Task: estimate the r2SCAN meta-GGA result for alpha-NaHg.
Answer: optical transmission window width above the lowest-energy plasmon 0.00 eV, hyperbolic window width ΔE 0.00 eV, chroma 39, CIELAB lightness 83, red–green coordinate a* 13 and CIELAB b* 37